Task: estimate the r²SCAN+SOC result for Al2GaCa2(010) surface (C2/m) (6.7 Å film).
Answer: density of states within about 0.2 eV of the Fermi energy 0.437 states/eV per atom

Q: What does vdW-DF-cx give for In substituting for Si in La3CuSiS7 (P63) (1 in 4) (remark: doubtful: it includes the strain energy of another functional's geometry)?
A: The energy of substitution is 1.8 eV.

Q: What does PBEsol give for Al2SSe2 (Imm2)?
A: The frequency of the lowest Γ-point optical mode (negative values denote imaginary frequencies) is 84.10 cm-1.

Q: What does r2SCAN give for Al3Ga4MgBa2 (C222)?
A: The density of states within about 0.4 eV of the Fermi energy is 0.291 states/eV per atom.

Q: What does HSE06 give for Cu2AgMg(100) surface (I4/mmm) (9.6 Å film) (remark: doubtful: it includes the strain energy of another functional's geometry)?
A: The surface energy γ is 1.1 J m-2.

Task: estimate the HSE06 result for LuLiS2 (I41/amd).
Answer: unit-cell parameter a 5.327 Å, c-axis length 11.02 Å, theoretical density 5.226 g/cm^3, average distance from each atom to its closest neighbor 2.665 Å and smallest interatomic separation 2.665 Å

Q: What does PBEsol give for the (100) surface of Ni7GaP2 (I4/mmm) (5.4 Å film)?
A: The WF is 4.7 eV.

Task: estimate the PET-OMat-S (machine-learned potential) result for Zn6CuPtBa2(10-10) surface (R-3m) (7.6 Å film).
Answer: surface energy γ 0.6 J m-2

Q: What does optB88-vdW give for Au5LuY2 (Amm2) (remark: doubtful)?
A: The ΔEf is -0.8 eV atom⁻¹.

Q: What does r2SCAN give for the In_Pt defect in L12 SnPt3 (Pm-3m) (1 in 24)?
A: The density of states within about 0.4 eV of the Fermi energy is 0.348 states/eV per atom.

Q: What does r2SCAN give for the neutral Vac_Mo defect (site 2 of 3) in CrMo3W4C8 (Amm2) (32-atom cell, from the pure elements)?
A: The formation energy E_f is 6.1 eV.

Q: What does mBEEF give for SnWS3Se(110) surface (Imm2) (5.1 Å film) (remark: doubtful: it includes the strain energy of another functional's geometry)?
A: The surface energy γ is 0.2 J m-2.

Q: What does r2SCAN give for the Nb_V defect (next to 4 Ti and 4 V) in IrV2Ti (F-43m) (1 in 16)?
A: The density of states within about 0.4 eV of the Fermi energy is 0.816 states/eV per atom.

Task: estimate the WC result for Sr2ZnAsSb (Cmc21).
Answer: electron effective mass m* 0.52 m_0

Task: estimate the MS-PBEl result for the neutral Pt_Sc defect in Ga5PtSc3 (P-62m) (27-atom cell, from the pure elements) (remark: doubtful: it includes the strain energy of another functional's geometry).
Answer: formation energy E_f 2.1 eV

Task: estimate the mBEEF result for the Zn_Ni defect in NiCuP (F-43m) (1 in 8) (remark: doubtful: it includes the strain energy of another functional's geometry).
Answer: energy of substitution 0.6 eV